Simulation summary

We ran DD-RSH-CAM on an oxygen vacancy in PbSb2O6-type CaSb2O6 (P-31m) (remark: further charges may be stable) and found that its E_CBM - E(1−/2−) is 0.35 eV.